HSE06//r²SCAN+rVV10 gives initially bare 4H-SiC(11-20), after adsorbing 0.9 HBr per nm² (1.07 nm² cell) (remark: r2SCAN+rVV10 missed its lab check on level shifts) a highest occupied level of the slab's upper half (relative to vacuum) of -6.04 eV and a lowest unoccupied level of the slab's upper half (relative to vacuum) of -4.47 eV.